With harmonic transition-state theory on rev-vdW-DF2, we obtain for the reaction Si2H6* → SiH3SiH2* + H* on Ru(0001) precovered with 11.8 F per nm² (1.02 nm² cell) (remark: this method missed its lab check on clean surfaces' barriers; it may split as it lands; the barrier may be too high, as the path starts above the reactants' lowest state; an earlier saddle may be higher) a log10 of the rate constant of the forward reaction in s⁻¹ at 200 °C of 5.5, a log10 of the rate constant of the forward reaction in s⁻¹ at 300 °C of 7.0 and a log10 of the rate constant of the forward reaction in s⁻¹ at 400 °C of 8.1.
With harmonic transition-state theory on r²SCAN+rVV10//rev-vdW-DF2, we obtain for the reaction Ir(hfac)(CO)2* → Ir(CF3C(O)CC(CF3)O)(CO)2* + H* on Ir(111) precovered with 5.6 CO per nm² (1.61 nm² cell, hfac: hexafluoroacetylacetonate) (remark: the same calculation in rev-vdW-DF2 missed its lab check on clean surfaces' barriers; may be too fast, as any rise to the separated fragments isn't counted) a log10 of the rate constant of the forward reaction in s⁻¹ at 200 °C of 6.6, a log10 of the rate constant of the forward reaction in s⁻¹ at 300 °C of 7.8, a log10 of the rate constant of the forward reaction in s⁻¹ at 400 °C of 8.6 and a base-10 logarithm of the reaction probability per incident gas molecule at 300 °C, if not blocked by the layer of 0.0.